Relaxed structures from a DFT study of the etch step *Ti + *OH + HF(g) → *Ti-F + H2O(g) (HF turning OH into H2O, with its F going to Ti) on hydroxylated tetragonal SrTiO3(001), SrO-ended, with 3.3 OH that bridge two Sr and 3.3 lattice OH per nm²

They can include metastable forms and reference structures, such as a clean host or a free molecule. Learned potentials proposed many of the starting structures, and made any amorphous part.

A slab (H16O64Sr24Ti16), relaxed in r2SCAN+rVV10 with the first 52 atoms held:
120
Lattice="11.0046 0 0 0 11.0046 0 0 0 25" pbc="T T F"
H 7.202 3.811 6.001
H 1.052 4.454 6.002
H 1.699 9.312 6
H 6.559 9.95 6.001
O 7.132 3.881 6.954
O 1.125 4.382 6.954
O 1.627 9.383 6.953
O 6.628 9.88 6.954
H 2.567 8.441 7.75
H 5.689 10.823 7.749
H 8.071 2.937 7.75
H 0.185 5.322 7.752
O 5.189 0.32 8.47
O 8.568 2.433 8.471
O 10.689 5.822 8.472
O 3.065 7.939 8.47
Sr 2.659 0.046 8.571
O 10.838 0.168 8.592
O 2.918 2.586 8.591
Sr 0.096 2.71 8.569
Sr 5.461 2.849 8.569
Sr 2.797 5.41 8.571
Sr 8.16 5.549 8.572
O 5.336 5.67 8.591
O 8.421 8.091 8.593
Sr 5.598 8.211 8.57
Sr 10.963 8.352 8.569
Sr 8.299 10.91 8.571
O 6.912 4.096 10.231
O 1.341 4.164 10.23
O 1.41 9.598 10.231
O 6.843 9.667 10.232
Ti 10.989 0.018 10.427
O 6.875 1.38 10.446
Ti 2.769 2.735 10.428
O 9.629 4.127 10.438
Ti 5.487 5.519 10.428
O 1.373 6.882 10.445
Ti 8.273 8.237 10.431
O 4.128 9.629 10.438
Ti 5.491 0.014 10.511
O 1.373 1.379 10.488
Ti 8.268 2.739 10.513
O 4.128 4.127 10.488
Ti 10.993 5.516 10.512
O 6.875 6.882 10.488
Ti 2.765 8.243 10.513
O 9.63 9.63 10.49
O 4.135 1.363 10.721
O 9.615 1.387 10.722
O 4.112 6.889 10.72
O 9.636 6.866 10.723
Sr 2.699 0.038 12.432
Sr 0.051 2.714 12.431
Sr 5.466 2.803 12.431
O 2.594 2.91 12.431
O 8.103 2.907 12.432
O 5.658 5.348 12.431
O 0.15 5.35 12.431
Sr 2.788 5.451 12.432
Sr 8.201 5.539 12.433
Sr 5.554 8.217 12.431
Sr 10.969 8.306 12.431
O 2.602 8.41 12.432
O 8.095 8.413 12.432
O 0.157 10.851 12.432
O 5.652 10.853 12.432
Sr 8.29 10.953 12.432
O 4.139 1.367 14.143
O 9.618 1.391 14.143
O 4.116 6.893 14.143
O 9.642 6.87 14.142
Ti 5.486 0.01 14.35
Ti 8.264 2.735 14.35
Ti 10.989 5.513 14.349
Ti 2.762 8.238 14.349
Ti 10.99 0.016 14.435
O 1.376 1.378 14.373
O 6.879 1.379 14.422
Ti 2.768 2.736 14.435
O 4.126 4.13 14.372
O 9.628 4.132 14.427
Ti 5.487 5.518 14.435
O 1.377 6.881 14.42
O 6.878 6.88 14.373
Ti 8.27 8.238 14.435
O 4.127 9.633 14.427
O 9.628 9.632 14.372
O 6.911 4.096 14.631
O 1.341 4.164 14.631
O 1.409 9.599 14.631
O 6.844 9.666 14.632
Sr 2.658 0.045 16.294
O 10.838 0.168 16.272
O 2.918 2.588 16.272
Sr 0.095 2.707 16.293
Sr 5.46 2.848 16.293
Sr 2.793 5.408 16.294
Sr 8.161 5.547 16.294
O 5.334 5.67 16.272
O 8.421 8.09 16.272
Sr 5.595 8.21 16.292
Sr 10.962 8.35 16.294
Sr 8.295 10.91 16.295
O 5.189 0.32 16.393
O 8.568 2.437 16.393
O 10.692 5.823 16.392
O 3.065 7.939 16.393
H 8.069 2.937 17.115
H 0.185 5.319 17.113
H 2.567 8.439 17.115
H 5.687 10.822 17.113
O 7.128 3.879 17.912
O 1.122 4.376 17.911
O 1.627 9.381 17.911
O 6.625 9.879 17.911
H 7.196 3.811 18.865
H 1.05 4.45 18.864
H 1.693 9.315 18.865
H 6.553 9.949 18.864

A slab (FH15O63Sr24Ti16), relaxed in r2SCAN+rVV10 with the first 52 atoms held:
119
Lattice="11.0046 0 0 0 11.0046 0 0 0 25" pbc="T T F"
H 7.202 3.811 6.001
H 1.052 4.454 6.002
H 1.699 9.312 6
H 6.559 9.95 6.001
O 7.132 3.881 6.954
O 1.125 4.382 6.954
O 1.627 9.383 6.953
O 6.628 9.88 6.954
H 2.567 8.441 7.75
H 5.689 10.823 7.749
H 8.071 2.937 7.75
H 0.185 5.322 7.752
O 5.189 0.32 8.47
O 8.568 2.433 8.471
O 10.689 5.822 8.472
O 3.065 7.939 8.47
Sr 2.659 0.046 8.571
O 10.838 0.168 8.592
O 2.918 2.586 8.591
Sr 0.096 2.71 8.569
Sr 5.461 2.849 8.569
Sr 2.797 5.41 8.571
Sr 8.16 5.549 8.572
O 5.336 5.67 8.591
O 8.421 8.091 8.593
Sr 5.598 8.211 8.57
Sr 10.963 8.352 8.569
Sr 8.299 10.91 8.571
O 6.912 4.096 10.231
O 1.341 4.164 10.23
O 1.41 9.598 10.231
O 6.843 9.667 10.232
Ti 10.989 0.018 10.427
O 6.875 1.38 10.446
Ti 2.769 2.735 10.428
O 9.629 4.127 10.438
Ti 5.487 5.519 10.428
O 1.373 6.882 10.445
Ti 8.273 8.237 10.431
O 4.128 9.629 10.438
Ti 5.491 0.014 10.511
O 1.373 1.379 10.488
Ti 8.268 2.739 10.513
O 4.128 4.127 10.488
Ti 10.993 5.516 10.512
O 6.875 6.882 10.488
Ti 2.765 8.243 10.513
O 9.63 9.63 10.49
O 4.135 1.363 10.721
O 9.615 1.387 10.722
O 4.112 6.889 10.72
O 9.636 6.866 10.723
Sr 2.722 0.054 12.415
Sr 0.047 2.698 12.437
Sr 5.473 2.79 12.432
O 2.588 2.917 12.433
O 8.147 2.937 12.433
O 0.127 5.329 12.43
Sr 2.794 5.427 12.439
Sr 8.196 5.549 12.441
Sr 5.559 8.238 12.442
Sr 10.935 8.306 12.425
O 2.628 8.436 12.432
O 8.113 8.396 12.438
O 5.617 10.826 12.402
O 0.159 10.858 12.446
Sr 8.268 10.954 12.442
O 5.639 5.366 12.451
O 4.095 1.331 14.099
O 9.615 1.359 14.217
O 4.07 6.885 14.208
O 9.621 6.859 14.2
O 6.884 1.418 14.284
Ti 10.996 5.487 14.337
O 1.332 6.901 14.331
Ti 2.743 8.249 14.279
Ti 0.034 0.006 14.444
Ti 5.528 0.056 14.437
O 1.348 1.408 14.387
Ti 2.799 2.705 14.444
Ti 8.275 2.744 14.351
O 4.15 4.11 14.391
O 9.649 4.11 14.442
O 6.861 6.895 14.387
Ti 8.235 8.253 14.443
O 9.654 9.611 14.374
Ti 5.486 5.527 14.466
O 1.435 9.624 14.593
O 4.127 9.571 14.566
O 6.875 9.673 14.592
O 6.93 4.122 14.668
O 1.358 4.176 14.651
Sr 10.956 8.279 16.136
O 10.929 0.044 16.337
O 5.404 0.39 16.252
O 2.963 2.559 16.279
Sr 0.116 2.659 16.298
Sr 5.51 2.877 16.345
Sr 2.772 5.383 16.294
Sr 8.175 5.601 16.306
O 5.294 5.717 16.3
O 8.388 8.154 16.307
Sr 8.359 10.906 16.28
Sr 2.887 10.994 16.346
O 8.54 2.407 16.396
O 10.722 5.819 16.402
F 2.594 7.888 16.394
Sr 5.489 8.307 16.365
H 8.09 2.95 17.117
H 0.19 5.296 17.123
H 6.056 10.81 17.41
O 7.198 3.948 17.92
O 1.123 4.332 17.91
O 4.064 9.559 18.039
O 6.638 10.28 18.088
H 3.471 8.969 18.511
H 5.91 9.97 18.658
H 7.263 3.849 18.871
H 1.067 4.365 18.866

A slab (FH15O63Sr24Ti16), relaxed in r2SCAN+rVV10 with the first 52 atoms held:
119
Lattice="11.0046 0 0 0 11.0046 0 0 0 25" pbc="T T F"
H 7.202 3.811 6.001
H 1.052 4.454 6.002
H 1.699 9.312 6
H 6.559 9.95 6.001
O 7.132 3.881 6.954
O 1.125 4.382 6.954
O 1.627 9.383 6.953
O 6.628 9.88 6.954
H 2.567 8.441 7.75
H 5.689 10.823 7.749
H 8.071 2.937 7.75
H 0.185 5.322 7.752
O 5.189 0.32 8.47
O 8.568 2.433 8.471
O 10.689 5.822 8.472
O 3.065 7.939 8.47
Sr 2.659 0.046 8.571
O 10.838 0.168 8.592
O 2.918 2.586 8.591
Sr 0.096 2.71 8.569
Sr 5.461 2.849 8.569
Sr 2.797 5.41 8.571
Sr 8.16 5.549 8.572
O 5.336 5.67 8.591
O 8.421 8.091 8.593
Sr 5.598 8.211 8.57
Sr 10.963 8.352 8.569
Sr 8.299 10.91 8.571
O 6.912 4.096 10.231
O 1.341 4.164 10.23
O 1.41 9.598 10.231
O 6.843 9.667 10.232
Ti 10.989 0.018 10.427
O 6.875 1.38 10.446
Ti 2.769 2.735 10.428
O 9.629 4.127 10.438
Ti 5.487 5.519 10.428
O 1.373 6.882 10.445
Ti 8.273 8.237 10.431
O 4.128 9.629 10.438
Ti 5.491 0.014 10.511
O 1.373 1.379 10.488
Ti 8.268 2.739 10.513
O 4.128 4.127 10.488
Ti 10.993 5.516 10.512
O 6.875 6.882 10.488
Ti 2.765 8.243 10.513
O 9.63 9.63 10.49
O 4.135 1.363 10.721
O 9.615 1.387 10.722
O 4.112 6.889 10.72
O 9.636 6.866 10.723
Sr 2.702 0.063 12.423
Sr 0.048 2.703 12.441
Sr 5.47 2.819 12.444
O 2.601 2.904 12.431
O 8.135 2.923 12.434
O 0.127 5.32 12.419
Sr 2.79 5.429 12.437
O 5.643 5.37 12.445
Sr 8.194 5.548 12.441
Sr 5.559 8.208 12.447
Sr 10.939 8.311 12.428
O 2.637 8.442 12.429
O 8.098 8.41 12.437
O 5.62 10.809 12.432
O 0.153 10.862 12.44
Sr 8.299 10.958 12.447
O 4.109 1.323 14.136
O 9.624 1.366 14.215
O 4.064 6.873 14.187
O 9.625 6.855 14.168
O 6.877 1.393 14.302
Ti 10.997 5.51 14.325
O 1.331 6.891 14.309
Ti 2.754 8.264 14.284
Ti 0.017 0.013 14.448
Ti 5.541 0.048 14.36
O 1.357 1.401 14.38
Ti 2.79 2.723 14.445
Ti 8.276 2.761 14.36
O 4.15 4.11 14.382
O 9.641 4.109 14.431
O 6.865 6.887 14.388
O 9.65 9.616 14.37
Ti 5.473 5.556 14.478
Ti 8.231 8.256 14.459
O 1.354 4.167 14.629
O 1.426 9.613 14.576
O 4.128 9.569 14.572
O 6.856 9.674 14.646
O 6.924 4.11 14.666
Sr 10.97 8.281 16.14
Sr 2.834 0.023 16.33
O 10.952 0.048 16.333
O 5.345 0.425 16.32
O 2.943 2.597 16.278
Sr 0.109 2.671 16.29
Sr 2.755 5.377 16.293
Sr 8.178 5.595 16.303
O 5.28 5.707 16.305
O 8.447 8.109 16.283
Sr 8.36 10.9 16.338
O 8.544 2.418 16.394
Sr 5.491 2.91 16.355
O 10.727 5.816 16.383
F 2.586 7.856 16.366
Sr 5.482 8.368 16.494
H 8.087 2.954 17.116
H 0.186 5.296 17.114
H 5.838 10.917 17.058
O 7.195 3.952 17.918
O 1.101 4.339 17.91
O 6.772 10.073 17.924
O 3.909 9.617 18.001
H 3.341 9.034 18.512
H 6.178 10.077 18.681
H 7.263 3.861 18.869
H 1.042 4.374 18.866

A slab (FH15O63Sr24Ti16), relaxed in r2SCAN+rVV10 with the first 52 atoms held:
119
Lattice="11.0046 0 0 0 11.0046 0 0 0 25" pbc="T T F"
H 7.202 3.811 6.001
H 1.052 4.454 6.002
H 1.699 9.312 6
H 6.559 9.95 6.001
O 7.132 3.881 6.954
O 1.125 4.382 6.954
O 1.627 9.383 6.953
O 6.628 9.88 6.954
H 5.688 10.823 7.749
H 8.071 2.937 7.75
H 0.185 5.322 7.752
H 2.566 8.441 7.75
O 5.189 0.32 8.47
O 8.568 2.434 8.471
O 10.689 5.822 8.472
O 3.065 7.939 8.47
Sr 2.659 0.046 8.571
O 10.838 0.168 8.592
O 2.918 2.586 8.591
Sr 0.096 2.71 8.569
Sr 5.461 2.849 8.569
Sr 2.797 5.41 8.571
Sr 8.16 5.549 8.572
O 5.336 5.67 8.591
O 8.421 8.091 8.593
Sr 5.598 8.211 8.57
Sr 10.963 8.352 8.569
Sr 8.299 10.91 8.571
O 6.912 4.096 10.231
O 1.342 4.164 10.23
O 1.41 9.598 10.231
O 6.843 9.667 10.232
Ti 10.989 0.018 10.427
O 6.875 1.38 10.446
Ti 2.769 2.735 10.428
O 9.629 4.127 10.438
Ti 5.487 5.519 10.428
O 1.372 6.882 10.445
Ti 8.272 8.237 10.431
O 4.128 9.629 10.438
Ti 5.491 0.014 10.511
O 1.373 1.379 10.488
Ti 8.268 2.739 10.513
O 4.128 4.127 10.488
Ti 10.993 5.516 10.512
O 6.876 6.882 10.488
Ti 2.765 8.243 10.513
O 9.63 9.63 10.49
O 4.135 1.363 10.721
O 9.615 1.387 10.722
O 4.112 6.889 10.72
O 9.636 6.866 10.723
Sr 2.698 0.06 12.436
Sr 0.054 2.719 12.438
Sr 5.465 2.802 12.436
O 2.596 2.905 12.428
O 8.096 2.907 12.433
O 5.659 5.345 12.431
O 0.164 5.366 12.436
Sr 2.792 5.428 12.432
Sr 8.204 5.538 12.437
Sr 5.577 8.215 12.432
Sr 10.947 8.309 12.433
O 2.588 8.419 12.434
O 8.101 8.413 12.428
O 0.158 10.848 12.427
O 5.64 10.846 12.438
Sr 8.288 10.953 12.436
O 4.141 1.367 14.142
O 9.611 1.392 14.136
O 4.113 6.892 14.116
O 9.644 6.87 14.134
Ti 2.762 8.246 14.286
Ti 5.49 0.012 14.362
Ti 10.996 0.012 14.434
O 1.371 1.381 14.365
O 6.872 1.376 14.435
Ti 8.273 2.737 14.353
O 4.123 4.128 14.382
O 9.626 4.136 14.413
Ti 5.489 5.518 14.436
Ti 10.991 5.515 14.362
O 6.879 6.881 14.373
Ti 8.289 8.234 14.449
O 9.626 9.635 14.372
Ti 2.769 2.715 14.451
O 1.397 6.884 14.476
O 4.122 9.61 14.465
O 6.905 4.097 14.643
O 1.337 4.164 14.635
O 1.411 9.595 14.628
O 6.843 9.667 14.633
O 10.837 0.18 16.257
O 2.905 2.582 16.279
Sr 0.113 2.708 16.316
Sr 5.448 2.834 16.297
Sr 2.794 5.416 16.275
Sr 8.154 5.545 16.306
O 5.315 5.703 16.272
O 8.416 8.085 16.275
Sr 5.605 8.225 16.284
Sr 8.308 10.915 16.295
O 5.174 0.31 16.401
O 8.582 2.447 16.391
O 10.675 5.817 16.39
F 3.087 7.938 16.362
Sr 0.006 8.375 16.365
Sr 2.617 10.981 16.38
H 8.068 2.938 17.109
H 0.185 5.328 17.111
H 5.684 10.829 17.123
O 7.109 3.867 17.902
O 1.148 4.419 17.903
O 6.635 9.88 17.901
O 1.437 9.535 17.976
H 1.959 9.02 18.597
H 7.176 3.798 18.855
H 1.082 4.498 18.856
H 6.639 9.926 18.858

A slab (FH15O63Sr24Ti16), relaxed in r2SCAN+rVV10 with the first 52 atoms held:
119
Lattice="11.0046 0 0 0 11.0046 0 0 0 25" pbc="T T F"
H 7.202 3.811 6.001
H 1.052 4.454 6.002
H 1.699 9.312 6
H 6.559 9.95 6.001
O 7.132 3.881 6.954
O 1.125 4.382 6.954
O 1.627 9.383 6.953
O 6.628 9.88 6.954
H 2.567 8.441 7.75
H 5.689 10.823 7.749
H 8.071 2.937 7.75
H 0.185 5.322 7.752
O 5.189 0.32 8.47
O 8.568 2.433 8.471
O 10.689 5.822 8.472
O 3.065 7.939 8.47
Sr 2.659 0.046 8.571
O 10.838 0.168 8.592
O 2.918 2.586 8.591
Sr 0.096 2.71 8.569
Sr 5.461 2.849 8.569
Sr 2.797 5.41 8.571
Sr 8.16 5.549 8.572
O 5.336 5.67 8.591
O 8.421 8.091 8.593
Sr 5.598 8.211 8.57
Sr 10.963 8.352 8.569
Sr 8.299 10.91 8.571
O 6.912 4.096 10.231
O 1.341 4.164 10.23
O 1.41 9.598 10.231
O 6.843 9.667 10.232
Ti 10.989 0.018 10.427
O 6.875 1.38 10.446
Ti 2.769 2.735 10.428
O 9.629 4.127 10.438
Ti 5.487 5.519 10.428
O 1.373 6.882 10.445
Ti 8.273 8.237 10.431
O 4.128 9.629 10.438
Ti 5.491 0.014 10.511
O 1.373 1.379 10.488
Ti 8.268 2.739 10.513
O 4.128 4.127 10.488
Ti 10.993 5.516 10.512
O 6.875 6.882 10.488
Ti 2.765 8.243 10.513
O 9.63 9.63 10.49
O 4.135 1.363 10.721
O 9.615 1.387 10.722
O 4.112 6.889 10.72
O 9.636 6.866 10.723
Sr 2.698 0.062 12.434
Sr 0.054 2.717 12.436
Sr 5.465 2.803 12.435
O 2.596 2.903 12.428
O 8.101 2.912 12.433
O 5.659 5.347 12.431
O 0.16 5.363 12.437
Sr 2.791 5.427 12.433
Sr 8.202 5.54 12.438
Sr 5.578 8.213 12.432
Sr 10.947 8.307 12.435
O 2.59 8.421 12.433
O 8.101 8.41 12.429
O 5.639 10.842 12.438
O 0.158 10.85 12.426
Sr 8.287 10.951 12.437
O 4.141 1.364 14.139
O 9.613 1.395 14.136
O 4.114 6.895 14.116
O 9.642 6.866 14.139
Ti 2.761 8.239 14.285
Ti 5.484 0.013 14.361
Ti 10.999 0.007 14.434
O 1.371 1.381 14.37
O 6.872 1.38 14.422
Ti 8.27 2.728 14.352
O 4.126 4.128 14.378
O 9.631 4.136 14.431
Ti 5.492 5.514 14.438
Ti 10.986 5.515 14.362
O 6.879 6.882 14.38
O 9.627 9.635 14.366
Ti 2.767 2.72 14.452
O 1.397 6.886 14.465
Ti 8.287 8.24 14.452
O 4.124 9.611 14.473
O 6.908 4.102 14.643
O 1.342 4.163 14.634
O 1.412 9.598 14.628
O 6.845 9.667 14.634
O 10.83 0.173 16.256
O 2.915 2.584 16.277
Sr 0.1 2.701 16.304
Sr 5.456 2.842 16.301
Sr 2.785 5.411 16.279
Sr 8.169 5.553 16.3
O 5.306 5.698 16.272
O 8.425 8.095 16.277
Sr 5.594 8.219 16.277
Sr 8.302 10.903 16.308
O 5.185 0.32 16.397
O 8.568 2.433 16.393
O 10.693 5.829 16.397
F 3.073 7.929 16.36
Sr 0.02 8.384 16.375
Sr 2.626 10.989 16.374
H 8.067 2.94 17.11
H 0.186 5.325 17.119
H 5.682 10.822 17.119
O 7.126 3.886 17.899
O 1.138 4.39 17.9
O 6.611 9.864 17.901
O 1.459 9.551 17.98
H 1.958 9.053 18.632
H 7.191 3.823 18.853
H 1.087 4.418 18.857
H 6.583 9.915 18.858
